First-principles data

We ran r2SCAN meta-GGA on H1 Np1 P1 Pt1 (P3m1) and found that its imaginary part of the dielectric constant due to interband transitions at 3 eV is 12 and its imaginary part of the dielectric constant due to interband transitions at 5 eV is 8.4.
When Hf1 Pt8 (I4/mmm) is calculated with r2SCAN meta-GGA, the imaginary part of the dielectric constant due to interband transitions at 0.5 eV is 92, the imaginary part of the dielectric constant due to interband transitions at 0.75 eV is 69, the imaginary part of the dielectric constant due to interband transitions at 1 eV is 47, the imaginary part of the dielectric constant due to interband transitions at 1.25 eV is 32, the imaginary part of the dielectric constant due to interband transitions at 1.5 eV is 27 and the imaginary part of the dielectric constant due to interband transitions at 2 eV is 21.
When delafossite CoPdO2 (R-3m) is calculated with r2SCAN+U, the imaginary part of the dielectric constant due to interband transitions at 3 eV is 9.4 and the imaginary part of the dielectric constant due to interband transitions at 5 eV is 6.3.
When Ge1 Hf4 Pt1 (P4/mcc) is calculated with r2SCAN meta-GGA, the imaginary part of the dielectric constant due to interband transitions at 3 eV is 12 and the imaginary part of the dielectric constant due to interband transitions at 5 eV is 9.9.
We ran r2SCAN meta-GGA on Pd8Al (I4/mmm) and found that its imaginary part of the dielectric constant due to interband transitions at 3 eV is 9.6 and its imaginary part of the dielectric constant due to interband transitions at 5 eV is 5.3.
When Sr2AuZn2 (Amm2) is calculated with r2SCAN meta-GGA, the imaginary part of the dielectric constant due to interband transitions at 0.5 eV is 65, the imaginary part of the dielectric constant due to interband transitions at 0.75 eV is 36, the imaginary part of the dielectric constant due to interband transitions at 1 eV is 25, the imaginary part of the dielectric constant due to interband transitions at 1.25 eV is 17, the imaginary part of the dielectric constant due to interband transitions at 1.5 eV is 13 and the imaginary part of the dielectric constant due to interband transitions at 2 eV is 7.1.
When Al2 In1 Sc3 (P4/mmm) is calculated with r2SCAN meta-GGA, the imaginary part of the dielectric constant due to interband transitions at 3 eV is 14 and the imaginary part of the dielectric constant due to interband transitions at 5 eV is 9.1.
We ran r2SCAN meta-GGA on Ge2 Ni1 Rh1 (Pmn2₁) and found that its imaginary part of the dielectric constant due to interband transitions at 3 eV is 16 and its imaginary part of the dielectric constant due to interband transitions at 5 eV is 13.
We ran r2SCAN meta-GGA on Ba1 Sn3 (R3̄m) and found that its imaginary part of the dielectric constant due to interband transitions at 0.5 eV is 71, its imaginary part of the dielectric constant due to interband transitions at 0.75 eV is 61, its imaginary part of the dielectric constant due to interband transitions at 1 eV is 44, its imaginary part of the dielectric constant due to interband transitions at 1.25 eV is 34, its imaginary part of the dielectric constant due to interband transitions at 1.5 eV is 28 and its imaginary part of the dielectric constant due to interband transitions at 2 eV is 21.
We ran r2SCAN meta-GGA on Co1 Cu1 Pd6 (Fm3̄m) and found that its imaginary part of the dielectric constant due to interband transitions at 3 eV is 10 and its imaginary part of the dielectric constant due to interband transitions at 5 eV is 5.4.
When Au2 Ga1 Sn1 (Pmmn) is calculated with r2SCAN meta-GGA, the imaginary part of the dielectric constant due to interband transitions at 0.5 eV is 78, the imaginary part of the dielectric constant due to interband transitions at 0.75 eV is 54, the imaginary part of the dielectric constant due to interband transitions at 1 eV is 52, the imaginary part of the dielectric constant due to interband transitions at 1.25 eV is 50, the imaginary part of the dielectric constant due to interband transitions at 1.5 eV is 43 and the imaginary part of the dielectric constant due to interband transitions at 2 eV is 25.
When Au2 Cu2 Ni1 (C2/m) is calculated with r2SCAN meta-GGA, the imaginary part of the dielectric constant due to interband transitions at 0.5 eV is 29, the imaginary part of the dielectric constant due to interband transitions at 0.75 eV is 23, the imaginary part of the dielectric constant due to interband transitions at 1 eV is 21, the imaginary part of the dielectric constant due to interband transitions at 1.25 eV is 23, the imaginary part of the dielectric constant due to interband transitions at 1.5 eV is 27 and the imaginary part of the dielectric constant due to interband transitions at 2 eV is 18.